compound  space group  functional  net spin moment [μ_B/atom]
K4LiNp3O12  Im-3m  r2SCAN  0.00
Fe4Pd15Pt  P4/mmm  r2SCAN  0.94